Simulation summary

| compound | space group | system | method | calculated band gap [eV] | expt. |
|---|---|---|---|---|---|
| ordered Mg0.75Zn0.25O | Pm-3m, cubic | start: r²SCAN | GW (G₀W₀@r2SCAN) | 5.09 | - |
| zinc-blende AlN | - | - | DFT-r2SCAN | 3.94 | band gap = 5.34 eV (zinc blende, indirect) |
| rutile GeO2 | P42/mnm | - | DFT-r2SCAN | 2.51 | band gap = 4.68 eV (rutile) |